Si3GeSn2 [P3m1], neutral Si-on-Ge antisite, 24-atom cell, from the pure elements by PBEsol (remark: doubtful: it includes the strain energy of another functional's geometry) => formation energy E_f 0.11 eV
InGaAlP3 [P3m1], neutral Al interstitial, 24-atom cell, from the pure elements by SCAN (remark: doubtful: it includes the strain energy of another functional's geometry) => formation energy E_f 3.39 eV
Ga₃Al₂NP₄ [Cm], neutral interstitial Ga, 30-atom cell, from the pure elements by WC (remark: doubtful: it includes the strain energy of another functional's geometry) => formation energy E_f 0.87 eV
C16 Zr₂Ni [I4/mcm], neutral antisite Zr on the Ni sublattice, 24-atom cell, Ni-rich by PW91 (remark: doubtful: it includes the strain energy of another functional's geometry) => formation energy E_f 2.65 eV
WZrS4 [P-6m2], neutral W interstitial, 24-atom cell, from the pure elements by LDA (remark: doubtful: it includes the strain energy of another functional's geometry) => formation energy E_f -0.03 eV
ThAu₂ [P6/mmm], neutral He in an interstitial position, 36-atom cell, Th-rich by MACE-MPA-0 (machine-learned potential) => formation energy E_f 0.54 eV
SrAg2Si2 [I4/mmm], neutral Si vacancy, 25-atom cell, from the pure elements by PBEsol => formation energy E_f 1.68 eV
Ge₄SnC₃ [P3m1], neutral vacancy on the C sublattice (site 3 of 3), 32-atom cell, from the pure elements by SevenNet-0 (machine-learned potential) => formation energy E_f -0.20 eV
Ge₃SSeTe [P3m1], neutral vacancy on the Se sublattice, 24-atom cell, from the pure elements by LDA => formation energy E_f 2.34 eV
ZrTaC2 [R-3m], neutral Zr vacancy, 28-atom cell, from the pure elements by MACE-MPA-0 (machine-learned potential) => formation energy E_f 5.78 eV
FeB-type ZrSi, neutral interstitial Si, 32-atom cell, Zr-rich by PBE => formation energy E_f 5.89 eV
HfTi₃CN [Amm2], neutral vacancy on the Hf sublattice, 24-atom cell, from the pure elements by PBEsol => formation energy E_f 4.82 eV
B1 SrO, neutral interstitial Sr, 32-atom cell, Sr-rich by PBE (remark: doubtful: it includes the strain energy of another functional's geometry) => formation energy E_f 7.37 eV
TaSiC₂ [P6₃mc], neutral vacancy on the Ta sublattice, 32-atom cell, from the pure elements by PET-OMat-S (machine-learned potential) => formation energy E_f 3.22 eV
VSeO₄ [P2₁/c], neutral vacancy on the O sublattice (next to 1 Se and 2 V), 48-atom cell, from the pure elements by PBEsol => formation energy E_f 3.45 eV
LiH₂OBr [Cmcm], neutral vacancy on the Li sublattice (2-fold site), 40-atom cell, from the pure elements by WC (remark: doubtful: it includes the strain energy of another functional's geometry) => formation energy E_f 4.77 eV